Simulation summary

Crystal & Symmetry & Case & Theory & Theoretical band gap [eV] & experimental value \\
\hline
α-cristobalite SiO$_2$ & No. 92 & (1 0 0) face, film 10.2 angstroms in thickness & HSE06 & 3.8 & bulk SiO2 (phase not stated): band gap 9.0 eV (indirect) \\